| Crystal | Symmetry | System | Method | Remark | Result | experiment |
|---|---|---|---|---|---|---|
| orthorhombic CdIn4Sb4S | Imm2, no. 44 | - | HSE06 | - | calculated smallest direct band-gap energy Eg,dir 0.32 eV; bandgap calculated with spin–orbit coupling (SOC) 0.18 eV | - |
| MgTi3N | Pm-3m | - | r2SCAN | - | V/N 14.6 A^3/atom | - |
| YInSe2 | R-3m | - | r2SCAN+rVV10 | - | bulk modulus B 43 GPa | - |
| half-Heusler ZrPdSn(310) | - | - | r2SCAN | - | surface energy per unit area 1.85 J/m^2 | - |
| cubic Mn12Fe17 | I-43m, no. 217 | - | r2SCAN | - | bulk modulus B 115 GPa | - |
| ScNbN2 | P63/mmc | - | r2SCAN+rVV10 | - | bulk modulus B 284 GPa | - |
| Be2TeSe | P-4m2 | - | G0W0@HSE06 | - | minimum direct energy gap Eg from HSE06-based G₀W₀ 3.38 eV; minimum direct gap minus fundamental gap (G0W0 on HSE06) 0.00 eV | - |
| rhombohedral Ba7Hf(BO3)6 | R-3, no. 148 | - | r2SCAN | - | heat of formation -3.10 eV atom⁻¹ | - |
| tetragonal LaScSi | I4/mmm, no. 139 | - | r2SCAN | - | ρ_calc 4.57 g/cm3; decomposition energy (negative if stable) -27 meV/atom; cohesive energy Ec 4.91 eV atom⁻¹; density of states at the Fermi level 0.55 per eV per atom | - |
| orthorhombic MgZr2O5(100) | Cmcm, no. 63 | - | r2SCAN | - | surface energy per unit area 1.04 J/m^2 | - |
| NiAs-type BaO | P63/mmc | - | AFQMC on cohesion (with the RPA's size correction) | - | AFQMC cohesive energy 5.078 eV atom⁻¹; fraction of the cohesive energy due to electron correlation 41 % | BaO (Fm-3m): cohesive energy 241 kcal/mol (298 K) |
| V3SiN | Cmcm | - | r2SCAN | - | ρ_calc 5.76 g/cm3; decomposition energy (negative if stable) 31 meV/atom; cohesive energy Ec 5.60 eV atom⁻¹; density of states at the Fermi level 0.54 per eV per atom | - |
| hexagonal Ta2GaN | P6_3/mmc, no. 194 | - | r2SCAN | - | ρ_calc 13.60 g/cm3; decomposition energy (negative if stable) 131 meV/atom; cohesive energy Ec 6.56 eV atom⁻¹; density of states at the Fermi level 0.29 per eV per atom | - |
| CaCu5-type LaNi5 | P6/mmm | (20-21) surface | r2SCAN | - | surface energy per unit area 1.85 J/m^2 | - |
| double perovskite barium indium tantalate | - | - | r2SCAN+rVV10 | - | bulk modulus B 165 GPa | - |
| monoclinic Sc2TeSe2 | C2/m, no. 12 | - | HSE06 | - | calculated smallest direct band-gap energy Eg,dir 1.30 eV | - |
| anti-PbCl2-type dirubidium sulfide | - | - | r2SCAN | - | ρ_calc 3.19 g/cm3; decomposition energy (negative if stable) 14 meV/atom; cohesive energy Ec 2.68 eV atom⁻¹ | Rb2S (Fm-3m): cohesive energy 191.1 kcal/mol, or 2.762 eV per atom (experimental atomization energy per formula unit); Rb2S (cubic, Fm-3m): density 2.91 g/cm³ (298 K) |
| In2GeSe | I-42d | - | r2SCAN+rVV10 | - | V/N 29.2 A^3/atom | - |
| chalcopyrite-type CuPN2 | - | - | DD-r2SCANH with spin-orbit coupling | - | difference between the lowest direct and fundamental band gaps (E_dir − Eg) in DD-r2SCANH 0.28 eV | - |
| CoNb2O6 | P42/mnm | - | r2SCAN | - | heat of formation -2.52 eV atom⁻¹ | - |
| orthorhombic yttrium nickelate perovskite | - | - | r2SCAN+DMFT at 600 K | - | proportion of states on the magnetic ions at the poorer edge of the DMFT band gap, defined as 0 if the gap is absent or set by a broad band 0.00 % | - |
| hexagonal Y3Sc2Sb3 | P6_3/mcm, no. 193 | - | r2SCAN | - | N(EF) divided by the mean N(E) on the emptier side 1.15; emptier-side mean DOS ⟨N(E)⟩ 0.51 per eV per atom | - |
| MnCoAl2 | I4/mmm | - | r2SCAN | the magnetic order is undecided | magnetization M 0.00 μ_B/atom | - |
| orthorhombic Ga2AlN3 | Cmc2_1, no. 36 | - | r2SCAN | - | ρ_calc 5.22 g/cm3; decomposition energy (negative if stable) 1 meV/atom; cohesive energy Ec 4.92 eV atom⁻¹ | - |